Computed values

Calculations on Pd₂RhLa₂ (Amm2) with DFT-r2SCAN yield a nearest-neighbour Rh–Pd distance of 2.72 Å, a nearest-neighbour La–Rh distance of 2.85 Å and a nearest-neighbour La–Pd distance of 3.00 Å.
With r2SCAN+rVV10, we obtain for CoNi₂S₆ (C2/m) a nearest-neighbour Co–S distance of 2.22 Å and a nearest-neighbour Ni–S distance of 2.23 Å.
Calculations on SrRaSiS₄ (P2₁/m) with r2SCAN+rVV10 yield a nearest-neighbour Si–S distance of 2.12 Å, a nearest-neighbour Sr–S distance of 2.99 Å and a nearest-neighbour Ra–S distance of 3.25 Å.
With DFT-r2SCAN, we obtain for marcasite CoS₂ a S–S nearest-neighbor distance of 2.12 Å and a nearest-neighbour Co–S distance of 2.28 Å.
Calculations on ZnAg₃Ca₆ (P2₁/m) with DFT-r2SCAN yield an Ag–Ag nearest-neighbor distance of 2.85 Å, a nearest-neighbour Ag–Zn distance of 2.87 Å and a nearest-neighbour Ca–Ag distance of 3.00 Å.
With DFT-r2SCAN, we obtain for TiSrO₃ (P6₃/mmc) a nearest-neighbour Ti–O distance of 1.90 Å and a nearest-neighbour Sr–O distance of 2.64 Å.
With r2SCAN+rVV10, we obtain for ReLa₇Br₁₂ (R-3) a nearest-neighbour La–Re distance of 2.80 Å and a nearest-neighbour La–Br distance of 2.97 Å.
Calculations on Ba₂AsSe₅ (Cm) with r2SCAN+rVV10 yield a Se–Se nearest-neighbor distance of 2.36 Å, a nearest-neighbour As–Se distance of 2.37 Å and a nearest-neighbour Ba–Se distance of 3.30 Å.
With DFT-r2SCAN, we obtain for GaK₄CsO₄ (Pbca) a nearest-neighbour Ga–O distance of 1.89 Å, a nearest-neighbour K–O distance of 2.64 Å and a nearest-neighbour Cs–O distance of 2.92 Å.
Calculations on ordered Hg₀.₅Cd₀.₅S (P3m1) with r2SCAN+rVV10 yield a nearest-neighbour Cd–S distance of 2.53 Å and a nearest-neighbour Hg–S distance of 2.55 Å.
Calculations on AlFe₆Zr₅ (Immm) with DFT-r2SCAN yield a nearest-neighbour Zr–Fe distance of 2.69 Å and a nearest-neighbour Fe–Al distance of 2.75 Å.
With DFT-r2SCAN, we obtain for Pd₂CaF₁₁ (I4/mcm) a nearest-neighbour Pd–F distance of 1.82 Å and a nearest-neighbour Ca–F distance of 2.38 Å.
With DFT-r2SCAN, we obtain for Fe3GaAl2 (Pmmm) a nearest-neighbour Fe–Ga distance of 2.56 Å and a nearest-neighbour Fe–Al distance of 2.57 Å.
Calculations on ZnAu₆Sb (C2/m) with DFT-r2SCAN yield a nearest-neighbour Au–Zn distance of 2.65 Å and a nearest-neighbour Au–Sb distance of 2.93 Å.
Calculations on IrCoSc₂ (Fm-3m) with DFT-r2SCAN yield a nearest-neighbour Sc–Co distance of 2.76 Å and a nearest-neighbour Sc–Ir distance of 2.76 Å.
Calculations on AgCaF₅ (P-1) with DFT-r2SCAN yield a nearest-neighbour Ag–F distance of 1.93 Å and a nearest-neighbour Ca–F distance of 2.16 Å.